Calculated properties

compound & space group & system & method & result \\
\hline
Cu & Fm-3m & ordered substitutional alloy with Sc occupying 1/16 of the Cu sites, neutral Cu15Sc cell, space group Im-3m & RPBE & mean lattice parameter ⟨a⟩ (host-cell basis) 3.733 Å \\
Ru & P63/mmc & ordered substitutional alloy with Sb occupying 1/16 of the Ru sites, charge-neutral Ru15Sb cell with P-6m2 symmetry & PBEsol & mean lattice parameter ⟨a⟩ (host-cell basis) 2.712 Å; average lattice parameter c referred to the host unit cell 4.299 Å \\
W & Im-3m & ordered substitutional alloy with Ir occupying 1/16 of the W sites, uncharged W15Ir ordered cell, symmetry Pm-3m & r2SCAN & mean lattice parameter ⟨a⟩ (host-cell basis) 3.161 Å \\